Q: What does DFT-r2SCAN give for YNi6Ga4 (P-6m2)?
A: The mean atomic volume is 14 Å3/atom.

Q: What does r²SCAN+rVV10 give for C9H13ClN2O6 (P2_1)?
A: The mean atomic volume is 10 Å3/atom.